First-principles data

At the ωB97M-V//ωB97X-D3(BJ) level, the gas-phase electron-impact dissociative ionization e + CBr2I → CBrI⁺ + Br + 2e (remark: not checked against measurements) shows a thermochemical threshold at 0 K of 10.82 eV.
At the r2SCAN+rVV10//rev-vdW-DF2 level, Ta(N(CH3)2)4 adsorbed on Al-terminated Al3Ta(110) (remark: the same calculation in rev-vdW-DF2 missed its lab check) shows an energy of formation from Ta(s), CH4(g), NH3(g) and H2(g) of 5.86 eV.
At the r2SCAN+rVV10 level, the reaction SiCl2(g) + Cl* → SiCl3* (insertion in a surface bond) at a surface Si atom on Si(001)-(2×1)-Cl surface with the in-plane lattice strained +1.5% from its unstrained value (2.44 nm² cell) (remark: not checked against measurements) shows a forward reaction barrier from the adsorbed state of 0.28 eV, a transition state energy with respect to the isolated reactants of 0.01 eV, an activation energy of the reverse reaction of 1.77 eV and an overall reaction barrier, maximum energy rise from any state to a subsequent state of 0.28 eV.
At the r2SCAN level, an O atom (bonded to 2 In, 1 Ga and 1 Zn; 2.97 Å from the defect) at an O vacancy holding two H (charge 0; as two H on metals; the missing O was bonded to 1 Ga and 3 Zn; nearest metals Zn at 1.7 Å, Zn at 1.9 Å, Zn at 2.5 Å, Ga at 3.1 Å and In at 3.4 Å) in InGaZnO4 with an amorphous structure (remark: not checked against measurements; a learned potential made the glass; with the core hole its sign may differ) shows an O 1s BE shift (initial state only) vs. mean O BE of the defect-free film of 0.27 eV and an initial-state O 1s core-level shift (CLS) from the same atom's binding energy in the pristine structure of -0.11 eV.
At the ωB97M-V without VV10//ωB97X-D3(BJ) level, gaseous BBr3(OMe2) (name: tribromo(dimethyl ether)boron) shows a dipole moment of 6.17 D.
According to rev-vdW-DF2//r2SCAN+rVV10, acetylacetone (enol) adsorbed on α-cristobalite SiO2(101) with 4.9 Si-CH3 per nm² (coverage 0.61 per nm², reacted: C6H11O2 (with CH3 from the surface, on Si), 1 O-H bond opened and 1 O-H bond formed) (remark: not checked against measurements; other products may be lower) has a reactive adsorption energy from the gas (negative if exothermic) of -0.61 eV.
According to HSEsol, Mg on the Al site neighboring F on the O site in alpha-Al2O3 (in its lowest form at each charge) (remark: the pair may not be bound; not checked against measurements) has a minimum eigenvalue of the elastic dipole tensor P(q = -2), electron chemical potential at the VBM (positive for a defect that expands the host) of 3.9 eV, a median eigenvalue of P_ij for q = -2 and E_F = E_v (positive = lattice expansion) of 24.0 eV and a P_1 in the -2 charge state for E_F = E_v (elastic dipole principal values ordered P_1 ≥ P_2 ≥ P_3, positive for dilatation of the crystal) of 27.2 eV.
At the DD-PBE0 on HSE06 geometries level, a vacancy of In next to a vacancy of P in zinc-blende InP (space group F-43m) (charge -1, spin 1/2, about C3v symmetry, nucleus: P with 4 In at 2.56 Å, 6.33 Å from the atom with the most spin, mean of 3 alike) (remark: this charge is never the stable one) shows a local spin population from Voronoi analysis of 0.008 electrons.
According to ωB97M-V//ωB97X-D3(BJ), the gas-phase dissociative ionization e⁻ + HfCpCl3 → HfCpCl2 + Cl⁺ + 2 e⁻ (remark: not checked against measurements) has a thermochemical threshold at 0 K of 18.04 eV.
According to r2SCAN, an N vacancy near the interface of SiO2 on Si3N4 (3.6 Å into the amorphous Si3N4 from interface 2, at a site bonded to 3 Si, Fermi level at the VBM of amorphous Si3N4, against N2 molecules) (remark: one site in one model; not converged with the cell's size; not checked against measurements) has a defect formation energy in charge state +1 of 2.98 eV.
According to DD-PBE0, a peroxide O-O bond arising from self-trapping of holes (net charge +2) in the amorphous In2O3 network (on atoms within a few Å of an O site at the top of the valence band, originally bonded to In at 2.03 Å, In at 2.07 Å, In at 2.07 Å) (remark: a learned potential made the glass; not checked against measurements, and a related check on crystals missed; a single hole may be bound too weakly; one site in one model) has an effective U parameter (correlation energy) of -0.90 eV.
At the ωB97X-D3(BJ) level, the reactant complex of the gas-phase protolysis RhCp(CO)2 + HCOOH → Rh(HCOO)(CO)2 + CpH (singlet) shows an interatomic distance R(Rh-C) for the bond cleaved during the reaction of 2.22 angstrom, a Mayer bond order of the Rh–C bond broken in the reaction of 1.80, an interatomic distance R(H-O) for the bond cleaved during the reaction of 0.99 angstrom, a Mayer bond order of the H–O bond broken in the reaction of 0.91, a separation of the rhodium and oxygen atoms between which the reaction forms a bond of 3.42 angstrom and a Mayer bond order (MBO) of the Rh–O bond created during the reaction of 0.00.
According to CCSD(T)//ωB97X-D3(BJ), the gas-phase dissociative ionization e⁻ + AsEt3 → AsEt2 + C2H5⁺ + 2 e⁻ (remark: not checked against measurements) has a thermochemical threshold at 0 K of 10.75 eV.
At the transition-state theory on optB88-vdW//r2SCAN+rVV10 level, tricarbonyl(trimethylenemethane)ruthenium adsorbed on a full inhibitor layer of butylphosphonic acid (bound by BuPO3H2 → PC4H10O3* + ½ H2; 5.9 per nm²), less one molecule per cell, on clean Mo(110) (1.54 nm² cell, gas at 10 Pa) (remark: not checked against measurements; the reference layer relaxed to a lower form; with estimated vibrations) shows a log10(equilibrium coverage) of the molecularly adsorbed species at 250 °C, as a fraction of sites and with reactions neglected of -9.2.
At the r2SCAN level, interstitial H in a non-crystalline In-Ga-Zn mixed oxide (In:Ga:Zn = 3:1:1 by moles of metal) (168-atom sample no. 2) (remark: a learned potential made the glass; the activation energy is too high, to judge by measurements) shows a minimax barrier for long-range diffusion starting at the lowest-energy site, charge state +1 of 1.45 eV.
At the HSE06 level, Cu on the Ti site in anatase TiO2 (charge +2, spin 5/2, about Cs symmetry, nucleus: O with 2 Ti at 1.92 to 1.95 Å and 1 Cu at 1.98 Å, 1.98 Å from the atom with the most spin, mean of 2 alike) (remark: a lower, rearranged state exists) shows an integrated p spin density inside the atomic PAW sphere of 0.150 electrons.
At the r2SCAN ΔSCF on r2SCAN+rVV10 geometries level, an N atom (in H6HfN3; bonded to 2 H and Hf; accepting an H bond from N; one of 3 alike) of the adsorbed product of the step N-Hf(NH2)2(NEtMe)* + NH3 → N-Hf(NH2)3* + HNEtMe (earlier: Hf(NEtMe)4 binds at N-H and loses NEtMe as HNEtMe, then NH3 replaces the grafted group's NEtMe with NH2, releasing HNEtMe (twice)) on (0001) surface of β-Si3N4 with NH2 and NH coverages of 6.0 and 6.0 nm⁻² (coverage 0.67 per nm²) (remark: not checked against measurements; the product may have lower forms) shows a nitrogen 1s core-electron binding energy shift (ΔCEBE) from N bonded to 3 H in gaseous NH3 of -4.23 eV, a N 1s CLS in the initial-state approximation, relative to N bonded to 3 H in an isolated NH3 molecule of -1.69 eV and a core-hole screening part of the N 1s CLS relative to N coordinated to 3 H in an isolated NH3 molecule of -2.54 eV.
At the r2SCAN+rVV10 level, one Kr atom in amorphous sp² network of BN (at one cell's bottleneck, in a ring of 6 B and 6 N atoms, centred 1.77 Å from the nearest atom of the undisturbed glass, closest contact Kr to B 2.45 Å, at the transition state) (remark: the glass is a bond-switching model) shows a highest harmonic frequency of the guest (host atoms fixed) of 280 cm-1 and a 2nd highest harmonic frequency of the guest (host atoms fixed) of 230 cm-1.
According to HSE06 at r2SCAN's lattice, interstitial H next to interstitial O in monoclinic HfO2 (space group P21/c) (charge +1, at a 3-fold site of O, C1 symmetry, local vibrational mode: the 2nd highest of 4, a bend or wag of H across its bond to O) has a harmonic wavenumber of 946 cm-1.
According to ωB97X-D3(BJ), gaseous In(MeCp)Me (name: methyl(methylcyclopentadienyl)indium) has a Hirshfeld charge q(In) of 0.34 e, a Hirshfeld partial charge of the methylcyclopentadienyl (MeCp) ligand of -0.21 e, a Hirshfeld (stockholder) charge of the coordinated methyl group of -0.13 e, a Hirshfeld spin on In of 0.51, a sum of Hirshfeld atomic spin populations over the methylcyclopentadienyl (MeCp) ligand of 0.16 and a methyl Hirshfeld spin population of 0.33.
At the HSE06 level, Si on the Ti site in tetragonal perovskite BaTiO3 (remark: the perfect host is probably unstable at 0 K; the carriers may be the host's own; a charge may not be stable) shows a highest stable charge state of 2 e.
According to B2GP-PLYP-D3(BJ)//ωB97X-D3(BJ), Cl atom elimination from NbO2Cl upon gas-phase electron capture to leave the NbO2⁻ anion (remark: not checked against measurements) has a thermochemical threshold at 0 K of 3.11 eV.
According to r2SCAN + Boltzmann transport with a constant mean free path, LiAg (space group I41/amd) (r2SCAN structure) (remark: this method missed its lab check; the lattice has imaginary phonons at 295 K in one or more functionals; the mean Hall coefficient's sign depends on the scattering that is assumed) has a 295 K ordinary Hall coeff. (low field, B along a, − for electrons, + for holes) of -1.23 ×10⁻¹⁰ m³/C, a low-field ordinary Hall coefficient R_H at 295 K for B ∥ c of -1.23 ×10⁻¹⁰ m³/C and a direction-averaged ordinary low-field Hall coefficient R_H at 295 K (negative for electrons) of -1.23 ×10⁻¹⁰ m³/C.
At the B3LYP-D4/C-PCM level, the second transition state in the aqueous cleavage of the Si-F bond of Si(OH)3-F by water (helped by F⁻) (3 further explicit waters, etchant at 1 mol/L, associative path; at this point: H transfer) (remark: the vibrations don't confirm a saddle) shows a Si–F distance to the leaving group of 1.720 angstrom and a magnitude of the imaginary vibrational frequency of 27 cm-1.